DFT results

When SiC (P63mc) (4H polytype, in compression along [2-1-10], other stresses relaxed) is calculated with r²SCAN, the length of the most stretched Si–C bond at 10% compressive strain is 1.865 angstrom, the length of the most stretched Si–C bond at 12% compressive strain is 1.860 angstrom, the length of the most stretched Si–C bond at 14% compressive strain is 1.855 angstrom and the length of the most stretched Si–C bond at 16% compressive strain is 1.849 angstrom.